Computed values

r²SCAN gives orthorhombic Mo3VNb (#63) a unit-cell parameter a of 4.441 Å, a b lattice parameter of 15.72 Å, a lattice constant c of 4.442 Å, a ρ of 9.243 g/cc, an average nearest-neighbor distance of 2.698 Å and a min. internuclear distance of 2.682 Å.
PET-MAD-S 1.6 (machine-learned potential) gives orthorhombic Cu2Ba2PAs (#38) a volume per atom of 24.2 Å3/atom.
r²SCAN predicts that an Al atom occupying a Cr lattice site in tetragonal CrBaS2 (#129) (site fraction 1/8) (remark: doubtful: the moment doesn't fit the electron count, so bands are partly filled on this k-mesh) has a total spin magnetic moment of the cell of 3.669 μB and a max. atomic spin moment m_s of 3.524 μB.
GGA-PBEsol gives FePdNi4 (C2/m) (remark: without LO-TO splitting) a top zone-centre optical mode of 283 1/cm.
HSEsol+SOC gives the (11-20) face of rhombohedral NiBaGe2 (#166) (thickness t = 6.1 Å) (remark: doubtful: it includes the strain energy of another functional's geometry) a surface energy γ of 0.82 J m⁻².
As measured, AlN (P63mc) has a bulk modulus of 201 GPa (ceramic, hot pressed, 1% porosity). vdW-DF-cx gives tetragonal aluminium nitride (#136) a bulk modulus K of 179 GPa.
r²SCAN gives Al substituting for Ge in Pd6Ge2As (P31m) (1 in 12) (remark: doubtful) a density of states within about 0.4 eV of the Fermi energy of 0.238 states/eV per atom.
HSE predicts that the (11-20) surface of Ba2Zn2SiSn (P-6m2) (6.7 Å film) (remark: doubtful: it includes the strain energy of another functional's geometry) has a surface energy γ of 0.75 J m⁻².
r²SCAN+rVV10 gives F substituting for N in Ca4Pd2N (I4/mmm) (1 in 5) a density of states within about 0.4 eV of the Fermi energy of 0.443 states/eV per atom.
LDA predicts that the (11-20) face of hexagonal SnTi4C2P (#187) (thickness t = 6.3 Å) has a computed bandgap energy of 0.00 eV.
r²SCAN predicts that cubic Pt12CrV3 (#229) has a density of states within about 0.4 eV of the Fermi energy of 0.929 states/eV per atom, a spin polarization near the Fermi level of 52.91 %, an arithmetic mean of the Voigt and Reuss shear moduli of 114.9 GPa, an E_Hill of 298.8 GPa, a maximum phonon frequency at Γ (simulation cell) of 218.5 1/cm and a max. atomic spin moment m_s of 3.446 μB.
HISS predicts that the (10-10) face of hexagonal GaCu3Ca2 (#194) (thickness t = 9.2 Å) has a work function φ of 2.43 eV.
HSE gives tetragonal Ir2HfMg (#123) a computed bandgap energy of 0.00 eV.
PET-MAD-S 1.6 (machine-learned potential) predicts that monoclinic W2TaHfSi4C8 (#8) has a bulk modulus K of 208 GPa.
r²SCAN gives a Bi atom occupying a Mn lattice site in triclinic MnInF3 (#2) (site fraction 1/6) (remark: not the ground state; doubtful: the run may have ended in a false, metastable or unconverged electronic or spin state) a total spin magnetic moment of the cell of 26 μB.
r²SCAN predicts that the (110) face of cubic Cs2GeBr6 (#225) (thickness t = 7.5 Å) has an ionization energy of 6.68 eV.
GGA-PBEsol gives monoclinic Sn2MgBa2 (#12) a ρ of 5.255 g/cc, an average nearest-neighbor distance of 3.207 Å, a unit-cell parameter a of 12.29 Å, a b lattice parameter of 5.175 Å, a lattice constant c of 12.23 Å and a conventional unit-cell parameter β of 119.4 °.
PET-MAD-S 1.6+D3(BJ) (machine-learned potential) gives rhombohedral Na2KCs3P3H3 (#146) a bulk modulus K of 16 GPa.
vdW-DF-C09 gives the (100) surface of Ir3Cu4Al3 (P2/m) (11.3 Å film) a work function φ of 4.49 eV.
HISS predicts that the (001) surface of AuCu2 (I41/amd) (17.2 Å film) has a computed bandgap energy of 0.00 eV.
HSE gives the (010) face of orthorhombic CoIr2Sc3 (#65) (thickness t = 13.4 Å) (remark: doubtful: it includes the strain energy of another functional's geometry) a surface energy γ of 1.97 J m⁻².
GGA-PBEsol gives the (100) surface of Tb2B2C3 (Cmmm) (5.0 Å film) a work function φ of 3.65 eV.
r²SCAN predicts that a Ta atom occupying a U lattice site in cubic MnUBa2O6 (#225) (site fraction 1/4) (remark: doubtful: it includes the strain energy of another functional's geometry) has a substitution energy E_sub of 1.16 eV.
GGA-PBEsol predicts that tetragonal FeGa7N (#107) has a ρ of 6.666 g/cc, an average nearest-neighbor distance of 2.252 Å, a unit-cell parameter a of 6.772 Å, a lattice constant c of 6.061 Å, an average Fe nearest-neighbor distance of 1.870 Å and an average Ga nearest-neighbor distance of 2.362 Å.
GGA-PBEsol gives the (110) face of tetragonal Ga4Ag5 (#139) (thickness t = 14.0 Å) (remark: doubtful: the cells may differ in a second way, such as a distortion that only some of them made, so their differences needn't come from the stated change) a surface energy γ of 0.60 J m⁻².
MS0 predicts that the (110) face of cubic GaIrFeHf (#216) (thickness t = 6.5 Å) has a density of states within about 0.2 eV of the Fermi energy of 0.580 states/eV per atom, a spin polarization near the Fermi level of -33.22 % and a max. atomic spin moment m_s of 2.428 μB.
vdW-DF2 predicts that a Ge atom occupying a Si lattice site in orthorhombic dimagnesium silicide (#62) (site fraction 1/16) has a density of states within about 0.4 eV of the Fermi energy of 0.214 states/eV per atom.
r²SCAN+rVV10 predicts that Li substituting for Mg in MgLa2MnO6 (R-3) (1 in 4) has a total spin magnetic moment of the cell of 11 μB and a max. atomic spin moment m_s of 2.515 μB.
r²SCAN gives cubic RhMo3 (#223) a bulk modulus K of 280 GPa.
GGA-PBEsol gives the (11-20) face of trigonal GaInNi4Zr2 (#164) (thickness t = 10.4 Å) a surface energy γ of 1.94 J m⁻².
r²SCAN+rVV10 predicts that the (10-10) face of rhombohedral CuAgF6 (#148) (thickness t = 6.1 Å) has a max. atomic spin moment m_s of 1.056 μB.
r²SCAN+D3(BJ) gives monoclinic beryllium diphosphide (#15) (remark: doubtful: it includes the strain energy of another functional's geometry) a formation energy of -0.40 eV/atom.